First-principles data

| crystal | space group | case | method | remark | result | experiment |
|---|---|---|---|---|---|---|
| FeCoAl | P3m1 | - | AM05 | - | DOS near E_F (about ±0.4 eV) 0.799 states/eV per atom; spin polarization near the Fermi level -11.98 %; largest local spin magnetic moment μ_spin 2.587 Bohr magnetons | - |
| Ti5MoZn4 | P4/mmm | (110) surface, 4.5 Å film | HSE06 | - | calculated bandgap 0.0 eV | - |
| tetragonal YLF | - | - | optB88-vdW | - | calculated bandgap 8.1 eV | band gap 10.3 eV (scheelite, single crystal) |
| L12 Fe3Pt | Pm-3m | lead on the iron site (Pb_Fe), 1-in-24 replacement | PBEsol | doubtful | substitutional energy 1.1 eV | - |
| rhombohedral iridium trioxide (IrO3) | R-3c | - | MS-PBEl | - | DOS near E_F (about ±0.2 eV) 0.446 states/eV per atom | - |
| monoclinic ordered Hg0.25Zn0.75S0.25Se0.75 | Cm | (010) surface, d_slab = 4.0 Å | PBEsol | - | E_surf 0.3 J m-2 | - |
| trigonal Ag2I6Te | P-31m | - | r²SCAN+D3(BJ) | doubtful | reciprocal of the direction-averaged inverse hole effective mass 0.857 m_e | - |
| tetragonal intermetallic LuPb2 | I4/mmm | (101) surface, d_slab = 10.9 Å | r2SCAN | doubtful | DOS near E_F (about ±0.2 eV) 0.782 states/eV per atom | - |
| BaZnSn2 | Cmcm | (001) surface, 4.7 Å film | r2SCAN | - | electron work function 3.6 eV | - |
| Sc3FeGa3Sn2 | P-62m | (10-10) surface, 18.0 Å film | LDA | doubtful: it includes the strain energy of another functional's geometry | E_surf 1.2 J m-2 | - |
| rhombohedral strontium stannate (SrSnO3) | R-3c | (11-20) surface, d_slab = 8.6 Å | r²SCAN+D3(BJ)-ATM | - | CBM depth below vacuum 4.4 eV | - |
| CdTe | Pbca | (001) surface, 8.0 Å film | HSE06 | - | E_surf 0.2 J m-2 | - |
| BiSb2ScSe6 | - | neutral antimony vacancy defect (Vac_Sb) (3-fold site) in a sheet, relative to the pure elements, supercell of 20 atoms | r²SCAN+rVV10 | doubtful: it includes the strain energy of another functional's geometry | formation energy E_f 2.5 eV | - |
| triclinic CrO12TeW2 | P1 | neutral oxygen vacancy defect (Vac_O) (site 10 of 12), relative to the pure elements, supercell of 32 atoms | PBEsol | - | formation energy E_f 1.7 eV | - |
| monoclinic hafnium trisulfide (HfS3) | P21/m | silicon on the sulfur site (Si_S) (site 3 of 3), 1-in-24 replacement | r²SCAN+D3(BJ) | - | a 5.111 Å; lattice parameter b 3.592 Å; unit-cell edge length c 8.988 Å; average of the 4 shortest interatomic distances from the doping site 2.776 Å; relative change in mean atomic volume 0.539 % | - |
| tetragonal intermetallic Ti2CoZn | P4/mmm | (110) surface, d_slab = 4.2 Å | HSE06 | - | DOS near E_F (about ±0.2 eV) 0.663 states/eV per atom | - |
| orthorhombic intermetallic La3Pd | Cmcm | (110) surface, d_slab = 7.3 Å | HSE06 | doubtful: it includes the strain energy of another functional's geometry | E_surf 0.9 J m-2 | - |
| CaBiBS4 | P-1 | neutral Ca interstitial, 28-atom cell, from the pure elements | rVV10 | - | formation energy E_f -1.6 eV | - |
| tetragonal ordered Cs0.5K0.5CaSb | P4mm | - | vdW-DF2 | doubtful | reciprocal of the direction-averaged inverse hole effective mass 1.101 m_e | - |
| orthorhombic intermetallic SrIrIn4 | Pmma | - | LDA | - | calculated bandgap 0.0 eV | - |
| hexagonal AsN2PV4 | P-6m2 | (11-20) surface, d_slab = 6.0 Å | r²SCAN+SOC | - | electron work function 4.6 eV | - |
| orthorhombic intermetallic BaZn2Al5 | Immm | (100) surface, d_slab = 10.6 Å | r²SCAN+SOC | - | DOS near E_F (about ±0.2 eV) 0.346 states/eV per atom | - |
| La3ScZn4 | P4/mmm | - | HSE03 | - | calculated bandgap 0.0 eV | - |
| trigonal calcium tin oxide (Ca6Sn2O) | P-3m1 | (10-11) surface, d_slab = 12.3 Å | PBEsol | - | E_surf 0.8 J m-2 | - |